First-principles data

Crystal & Symmetry & Functional & Modulus of rigidity (Hill average) [GPa] & VRH-averaged elastic modulus E [GPa] & C11 [GPa] & C12 [GPa] & C13 [GPa] & C33 [GPa] \\
\hline
Nb4VSn2 & R-3m & SevenNet-0 (machine-learned potential) & 25.52 & 72.16 & 169.2 & 121.9 & 115.1 & 217.6 \\